Computed values

formula  space group  system  theory  remark  result  lab value
(311)-oriented bcc Ta surface  -  5.4 Å film  DFT (LDA)  doubtful: it includes the strain energy of another functional's geometry  E$_{surf}$ 3.11 J/m^2  Ta (Im-3m): mean surface energy 2.5 J/m² (solid at melting point)
In$_6$P$_2$As$_3$Sb  C2  Se replacing P (site 1 of 2), 1 in 6  hybrid DFT (HSE06)  doubtful: it includes the strain energy of another functional's geometry  substitutional energy -0.04 eV  -
ICl  Cm  -  HSE06+D3(BJ)  -  calculated largest gap near E$_F$ 2.876 eV; calculated E$_{LUMO}$ − E$_{HOMO}$ 2.876 eV  -
CoN2O2I  Pnma  S substituting for N (site 1 of 2), 1 in 16  r2SCAN+rVV10  doubtful: it includes the strain energy of another functional's geometry  substitutional energy 0.00 eV  -
(001)-oriented CuAg$_5$Au$_6$ surface  Immm  6.1 Å film  SG4  doubtful: it includes the strain energy of another functional's geometry  E$_{surf}$ 1.20 J/m^2  -
SnMo$_3$Nb$_3$Ge  R3  neutral Ge antisite on the Mo site, 32-atom cell, from the pure elements  PET-MAD-S 1.6 (machine-learned potential)  -  ΔE$_f$ 1.34 eV  -
CoFe$_4$  P$\bar{3}$m1  -  hybrid DFT (HSE06)  -  calculated electronic band gap 0.00 eV  -
Bi$_2$NiF$_8$  C2/m  two-dimensional (2D) nanosheet, 2 layers  HISS  not the ground state  total magnetic moment per atom 0.18 μ_B/atom  -